DFT results

orthorhombic BaPbAsCl in Pmm2, on the lattice of BaPbPCl; r2SCAN+rVV10; calculated electronic band gap: 0.00 eV
rhombohedral Y₅P in R3̄m; r²SCAN; theoretical density: 4.216 g/cm^3; nearest-neighbor distance averaged over all atoms: 3.167 angstrom; a: 3.765 angstrom; cell parameter along the c axis: 45.76 angstrom; mean distance between the phosphorus site and the 6 closest atoms: 2.728 angstrom
tetragonal SrAuAl₂Ge in I4mm, at 1.5 GPa; r²SCAN; a: 4.271 angstrom; cell parameter along the c axis: 11.23 angstrom; theoretical density: 6.668 g/cm^3; nearest-neighbor distance averaged over all atoms: 2.693 angstrom; shortest Al–X distance (X in the first shell): 2.533 angstrom; maximum first-shell bond length around aluminum: 3.020 angstrom
orthorhombic MgZnGa₂Al₂O₈ in Imm2, -1% biaxial strain in the (001) plane; r²SCAN (remark: doubtful); reciprocal of the direction-averaged inverse hole effective mass: 1.939 m_e
tetragonal FeNi₅As in P4/mmm, at 7.5 GPa; GGA-PBEsol; electronic DOS in a window of about ±0.2 eV centered on the Fermi energy: 0.515 states/eV per atom; spin polarisation near the Fermi level: -21.09 %; largest on-site spin moment: 2.950 μB; E_MAE (easy axis > 0): -0.012 meV per atom; K_MCA (> 0 for an easy axis): -0.167 MJ/m³; element-resolved orbital moment for the most magnetic element: 0.053 μB
hexagonal Nb₂NiAl₃ in P6₃/mmc, +2.4% biaxial strain in the (10-10) plane, other dimensions held; GGA-PBEsol; calculated electronic band gap: 0.00 eV
Nb4VB6 in Cmmm; PET-MAD-S 1.6 (machine-learned potential); ΔHf: -0.82 eV atom⁻¹
monoclinic Y₄Ga₅Ge in C2/m; r²SCAN; average volume per atom: 21.7 Å3/atom
rhombohedral Cu₃Se₂ in R32; SevenNet-l3i5 (machine-learned potential); lowest q = 0 optical phonon frequency ν_opt (minus sign if imaginary): 92.60 cm⁻¹
trigonal CuInNiSn₂ in P3m1; LAK; electronic DOS in a window of about ±0.2 eV centered on the Fermi energy: 0.394 states/eV per atom
orthorhombic PtPdHgIn in Pmmm; SCAN+rVV10; electronic DOS in a window of about ±0.2 eV centered on the Fermi energy: 0.411 states/eV per atom; Fermi-surface average of vF: 7.152 10⁵ m/s
Eu2NiCuAs2 in P-6m2; HSE; calculated electronic band gap: 0.00 eV
ThSi2-type YSi2 in I41/amd; DFT-LDA; electronic DOS in a window of about ±0.4 eV centered on the Fermi energy: 0.428 states/eV per atom
orthorhombic HfSiO₄ in Cmmm; DD-RSH-CAM; calculated direct band gap: 4.872 eV
orthorhombic Hf₂NbAl in Cmcm, -1% uniaxial strain along [001]; HSE; electronic DOS in a window of about ±0.2 eV centered on the Fermi energy: 0.572 states/eV per atom; strain-induced change in total energy: 1.221 meV per atom; uniaxial tensile stress (negative in compression): -1.880 GPa
BaAl in P-1; GGA-PBEsol; K0: 25 GPa
orthorhombic WZrSe₄ in Cmm2; PET-MAD-S 1.6 (machine-learned potential) (remark: doubtful: it includes the strain energy of another functional's geometry); ΔHf: -0.95 eV atom⁻¹
rhombohedral La₄Zn₂Mg in R3̄m; WC; electronic DOS in a window of about ±0.2 eV centered on the Fermi energy: 1.247 states/eV per atom
triclinic C₁₀H₆S₂ in P1̄, at 1 GPa; HSE06+D3(BJ); calculated direct band gap: 3.023 eV
Zr2Mo2CN3 in Imm2, +0.5% uniaxial strain along [010]; r²SCAN; calculated electronic band gap: 0.00 eV
trigonal YAl₆BN₈ in P3m1; HSE; average volume per atom: 10.7 Å3/atom
tetragonal TaCo₂Al₅ in I4/mmm, at 3 GPa; r²SCAN; electronic DOS in a window of about ±0.2 eV centered on the Fermi energy: 0.154 states/eV per atom
monoclinic CrAu₅ in C2/m, +1% uniaxial strain along [001]; GGA-PBEsol; maximum first-shell bond length around gold: 2.894 angstrom; avg. transverse strain εT: -0.359 %
trigonal Ta₂Ru in P3̄m1; PBEsol+SOC; electronic DOS in a window of about ±0.2 eV centered on the Fermi energy: 0.425 states/eV per atom